First-principles data

With HSE06 on r2SCAN geometries, we obtain for an O atom (bonded to 1 Ga and 3 Zn; 3.58 Å from the defect) at interstitial H (charge +1; as a hydroxyl; nearest metals Zn at 2.6 Å, Ga at 2.7 Å, In at 2.7 Å, Zn at 2.7 Å and Zn at 2.8 Å) in amorphous InGaZnO4 (cooled at 270 K/ps) (remark: such values missed their lab check; a learned potential made the glass) a quadrupole coupling C_Q of ¹⁷O of -4.33 MHz. With rev-vdW-DF2, we obtain for the band of the skeletal bend at C bonded to Mo and O (mixed with the skeletal bend at Mo bonded to five C and O; the 3rd highest in wavenumber of 4 such; one mode per cell) at the reacting site after the step Mo(CO)6 → Mo(CO)5* + CO on α-cristobalite SiO2(101) with 4.9 single silanols per nm² (1.6 nm² cell) (remark: such values missed their lab check in r2SCAN+rVV10; the product may have lower forms) a harmonic wavenumber of 462 cm-1.